{"formula": "Ta3Mo3N4(001) slab", "sg": "No. 99", "xc": "DFT (r2SCAN)", "surface energy [J/m²]": 1.36}
{"formula": "FeCo2Ni3Pt3", "sg": "C2", "case": "(111) surface", "xc": "DFT (r2SCAN)", "surface energy [J/m²]": 2.21}
{"formula": "RuS2(100) slab", "sg": "No. 61", "xc": "DFT (r2SCAN)", "surface energy [J/m²]": 1.29}
{"formula": "Pr2Fe2O3Te2(001) slab", "sg": "No. 139", "xc": "DFT (r2SCAN)", "surface energy [J/m²]": 0.73}
{"formula": "CsRb2Hf3Ge3TaO16(001) slab", "sg": "No. 8", "xc": "DFT (r2SCAN)", "surface energy [J/m²]": 0.63}
{"formula": "Na3MgBiSe(22-3) slab", "sg": "No. 9", "xc": "r²SCAN+rVV10", "surface energy [J/m²]": 0.40}
{"formula": "Ti2Ta2O9", "sg": "C2/m", "case": "(11-1) surface", "xc": "DFT (r2SCAN)", "surface energy [J/m²]": 0.76}
{"formula": "V7SbO20(100) slab", "sg": "No. 1", "xc": "r²SCAN+rVV10", "surface energy [J/m²]": 0.64}